| Formula | Symmetry | Case | Method | Surface energy per unit area [J/m2] |
|---|---|---|---|---|
| La$_2$Co$_3$ | Cmce | (010) facet, top layer La, then Co | r²SCAN | 0.53 |
| SrPd$_2$As$_2$ | I4/mmm | (101) facet, top layer As, then Pd | r²SCAN | 0.82 |